Fe₅Ge₃ (space group Im3̄m) was studied in rVV10, where its net spin moment equals 0.50 μB per atom. In experiments on Fe5Ge3 (B8_2, P63/mmc), the saturation moment per atom is 1 μB (0 K).
MnPd6Sb (space group P4/mmm) was studied in r2SCAN meta-GGA, where its net spin moment equals 0.61 μB per atom.
A sheet of Hf2VS6 (space group R-3) (2 layers) was studied in r²SCAN+rVV10, where its net spin moment equals 0.11 μB per atom.
A (110) slab of PdNi₃ (space group P4/mmm) (slab thickness = 3.6 Å) was studied in mBEEF, where its net spin moment equals 0.72 μB per atom.
A (100) slab of MnGe₄Se₅ (space group I4) (slab thickness = 8.7 Å) was studied in optPBE-vdW, where its net spin moment equals 0.50 μB per atom.
A thin film exposing the (101) face of Pt₄AgCu₅ (film thickness ca. 8 Å, Miller indices {501} in the underlying tetragonal lattice, Ru substitution at the outermost Cu positions) was studied in r2SCAN meta-GGA, where its net spin moment equals 0.13 μB per atom.
Within DFT (PBEsol), a (100) slab of La₃Fe₂N₃P₂ (space group I4/mmm) (slab thickness = 3.8 Å) is found to have a net spin moment of 0.20 μB per atom.
Within DFT (PBEsol), HfCrAuSi₂ (space group I4̄m2) is found to have a net spin moment of 0.34 μB per atom.